Simulation summary

Q: What does PBEsol (partly with r2SCAN force constants) + T-matrix and Boltzmann transport give for the N_O defect in bixbyite diindium trioxide (charge -1, no free-carrier scattering, 1e20 defects/cm³, 300 K, relaxation-time approximation) (remark: the same calculation in r2SCAN missed its lab check on dopants that give free carriers; the defect's scattering is probably a little low)?
A: The frequency below which phonons carry 50% of the heat is 1.5 THz and the phonon mean free path Λ corresponding to a normalized cumulative thermal conductivity of 50% is 120 nm.

Q: What does r2SCAN + T-matrix and Boltzmann transport give for the Pd_C defect in 4H-carborundum (4H polytype, hexagonal (h) C site, neutral, 1e20 defects/cm³, 300 K, relaxation-time approximation) (remark: this method missed its lab check)?
A: The frequency below which phonons carry 50% of the heat is 2.4 THz and the phonon mean free path Λ corresponding to a normalized cumulative thermal conductivity of 50% is 840 nm.

Q: What does HSE06 (partly with r2SCAN force constants) + T-matrix and Boltzmann transport give for the Mn_Zn defect in zinc monoxide (charge +1, 4 unpaired electrons, no free-carrier scattering, 1e20 defects/cm³, 300 K, relaxation-time approximation) (remark: the same calculation in r2SCAN missed its lab check on dopants that give free carriers; the defect's scattering is probably a little low; leaves out scattering by the defect's spin or reorientation; from a small supercell, whose images affect the defect strongly)?
A: The frequency below which phonons carry 50% of the heat is 1.9 THz and the phonon mean free path Λ corresponding to a normalized cumulative thermal conductivity of 50% is 120 nm.

Q: What does PBEsol (partly with r2SCAN force constants) + T-matrix and Boltzmann transport give for the Sn_Sb defect in gallium(III) antimonide (charge -1, no free-carrier scattering, 1e20 defects/cm³, 300 K, relaxation-time approximation) (remark: the same calculation in r2SCAN missed its lab check on dopants that give free carriers; the defect's scattering is probably a little low; the host's gap nearly or wholly closes in this functional)?
A: The frequency below which phonons carry 50% of the heat is 1.1 THz and the phonon mean free path Λ corresponding to a normalized cumulative thermal conductivity of 50% is 460 nm.